Simulation summary

Calculations on Ga8Ca3 (Immm) ((001)-plane biaxial strain: +1%) with DFT-r2SCAN yield a maximum first-shell bond length around calcium of 3.412 angstrom and a relative change in the (001) interplanar spacing of -0.435 %.
With DFT-PBEsol, we obtain for CaAgZn (C2/m) (+1.5% biaxial strain in the (001) plane) a maximum first-shell bond length around calcium of 3.844 angstrom and a relative change in the (001) interplanar spacing of -1.462 %.
With DFT-PBEsol, we obtain for CuCa2 (Pnma) (ε_[100] = +3.6%, uniaxial) a maximum first-shell bond length around calcium of 3.459 angstrom.
Calculations on Ca3GeS (Imma) (ε_[010] = -1.5%, uniaxial) with DFT-r2SCAN yield a maximum first-shell bond length around calcium of 2.917 angstrom and an average Poisson strain of 0.309 %.
With DFT-PBE, we obtain for diopside (calcium magnesium metasilicate) (C2/c) (ε_[010] = +1.5%, uniaxial) a maximum first-shell bond length around calcium of 2.849 angstrom and an average Poisson strain of -0.318 %.
Calculations on SnCa (Cmcm) (ε_[001] = -1%, uniaxial) with DFT-PBE yield a maximum first-shell bond length around calcium of 3.806 angstrom and an average Poisson strain of 0.261 %.
With DFT-PBE, we obtain for Ca3SiO (Imma) (-1% biaxial strain in the (001) plane) a maximum first-shell bond length around calcium of 2.370 angstrom and a relative change in the (001) interplanar spacing of 0.516 %.
With DFT-PBEsol, we obtain for Zn2Ca (Imma) (external pressure of 1 GPa) a maximum first-shell bond length around calcium of 3.680 angstrom and a ΔV/V0 of -1.844 %.
Calculations on CaGa2S4 (Cccm) (-1.5% uniaxial strain along [100]) with DFT-PBEsol yield a maximum first-shell bond length around calcium of 3.004 angstrom and an average Poisson strain of 0.354 %.